{"formula": "tetragonal Pd2ZrCa", "sg": "P4/mmm", "xc": "PET-OMat-S (machine-learned potential)", "elastic constant C44 [GPa]": 21.74, "Poisson's ratio (Hill average)": 0.331, "longitudinal speed of sound in a polycrystal [km/s]": 3.996, "transverse speed of sound in a polycrystal [km/s]": 2.007, "elastic Debye temperature [K]": 242.9}